Simulation summary

Q: What does DFT (PBEsol) give for the (11-20) hexagonal MoZrN2 surface (P-6m2, No. 187) (5.9 Å slab)?
A: The specific surface energy is 2.37 J/m^2.

Task: estimate the DFT (PBE) result for the (100) orthorhombic Fe2Ru surface (Fmmm, No. 69) (4.3 Å slab).
Answer: specific surface energy 2.61 J/m^2